Simulation summary

At the r2SCAN level, As replacing N next to As replacing N in gallium mononitride (net charge 0 e) (remark: such values missed their lab check, which had only other elements) shows an initial-state Ga 2p binding-energy shift from the perfect crystal (one atom 1.5 Å from the defect's centre) of 0.17 eV, an initial-state Ga 2p binding-energy shift from the perfect crystal (one atom 2.7 Å from the defect's centre) of 0.13 eV, an initial-state Ga 2p binding-energy shift from the perfect crystal (mean over 3 atoms 2.8 Å from the defect's centre) of 0.12 eV, an initial-state Ga 2p binding-energy shift from the perfect crystal (mean over 2 atoms 3.6 Å from the defect's centre) of 0.13 eV and an initial-state Ga 2p binding-energy shift from the perfect crystal (mean over 2 atoms 3.7 Å from the defect's centre) of 0.09 eV.

According to r2SCAN, Si replacing Ga next to a Ga monovacancy in monoclinic gallium sesquioxide (-2 charge state, on the gallium site with 4 oxygen neighbors between 1.84 and 1.87 Å) (remark: such values missed their lab check, which had only other elements) has an initial-state Ga 2p binding-energy shift from the perfect crystal (mean over 4 atoms 2.8 Å from the defect's centre) of -0.64 eV and an initial-state Ga 2p binding-energy shift from the perfect crystal (mean over 3 atoms 3.3 Å from the defect's centre) of -0.56 eV.